Ta (space group Im-3m) by r2SCAN -> shear modulus 66 GPa, E-modulus 180 GPa; vs measured: shear modulus = 70 GPa, Young's modulus = 186 GPa (body-centered cubic, 298 K)